Simulation summary

compound & symmetry & method & remark & net magnetic moment [μB per atom] \\
\hline
GeSi$_3$ & R$\bar{3}$ & DFT (r2SCAN) & - & 0.00 \\
Ni$_3$Pd$_4$Cu & P4mm & DFT (r2SCAN) & the magnetic order is undecided & 0.39 \\
HfO(CO3) & P21/c & r²SCAN+rVV10 & - & 0.00 \\
Ta$_3$V & R$\bar{3}$m & DFT (r2SCAN) & - & 0.00 \\
Ni2Pt3 & Cmmm & DFT (r2SCAN) & - & 0.57 \\
Ca$_8$Ti$_7$SiO$_{24}$ & P$\bar{1}$ & B3LYP & - & 0.00 \\
NdTm4OsTe4 & Cm & r²SCAN+rVV10 & 4f moments left out; the magnetic order is undecided & 0.09 \\
V$_{12}$Mo$_3$C$_{14}$ & P6$_3$/mcm & DFT (r2SCAN) & - & 0.00 \\
AgMo(PO$_4$)F$_2$ & Cmcm & r²SCAN+rVV10 & - & 0.00 \\
Co5SiP2 & P4/nmm & r²SCAN+rVV10 & the magnetic order is undecided & 0.01 \\
RhRu$_2$O$_6$ & Cmmm & DFT (r2SCAN) & - & 0.03 \\
Ca$_3$LaAlAs$_4$ & Cc & DFT (r2SCAN) & - & 0.00 \\